BaSc2Si3O10 (P21/m) by DFT-r2SCAN => electronic permittivity 3.25, lowest optical vibration at Γ 81 cm⁻¹, highest vibration at Γ, with the longitudinal shift 1099 cm⁻¹, mean frequency of the polar vibrations 165 cm⁻¹
Cu1 In2 Mg3 (#123) by DFT-PBEsol => phonon-limited resistivity at 300 K 7.0 μΩ cm
Ba6B14O27 (C2) by DFT-r2SCAN (remark: without LO-TO splitting) => top optical phonon 1565 cm-1
H2 P2 Pt1 (#14) by r2SCAN, of the electrons alone, at long wavelengths => birefringence 0.230, refractive index 3.092
H3 P1 Tc4 (#160) by DFT-r2SCAN => energy of formation -0.15 eV/atom
LiZn2BO4 (I-42m) by G0W0 from r2SCAN => least direct gap by G0W0 from r2SCAN 5.84 eV, excess of the least direct gap over the band gap by G0W0 from r2SCAN 0.15 eV
AgAlI4 (I-4) by r2SCAN+rVV10 => volume 38.4 Å³/atom
Ac1 Br1 Te1 (#14) by DFT-HSE06 => calculated least direct gap 2.93 eV